First-principles data

Calculations on Cu2As in P4/nmm with r2SCAN yield a principal EFG component Vzz at the As site of -6.53 ×10²¹ V/m², an EFG asymmetry (As) of 0.00, a modulus of the arsenic nuclear quadrupole coupling e²Qq/h of 49.1 MHz and a highest nuclear quadrupole resonance frequency of arsenic of 24.5 MHz. With r2SCAN, we obtain for hexagonal Al2Fe3Ge in P6_3/mmc, #194 a principal EFG component Vzz at the Ge site of -15.7 ×10²¹ V/m², an EFG asymmetry (Ge) of 0.00, a modulus of the germanium nuclear quadrupole coupling e²Qq/h of 74.6 MHz and a highest nuclear quadrupole resonance frequency of germanium of 12.4 MHz. With r2SCAN, we obtain for cubic Ni7Sn in Fm-3m, #225 a principal EFG component Vzz at the Sn site of 0.00 ×10²¹ V/m². Calculations on monoclinic BK3P2 in C2/c, #15 with r2SCAN+rVV10 yield a principal EFG component Vzz at the B site of -2.92 ×10²¹ V/m², an EFG asymmetry (B) of 0.00, a modulus of the boron nuclear quadrupole coupling e²Qq/h of 2.86 MHz, a highest nuclear quadrupole resonance frequency of boron of 1.43 MHz, a principal EFG component Vzz at the P site of -2.09 ×10²¹ V/m² and an EFG asymmetry (P) of 0.06.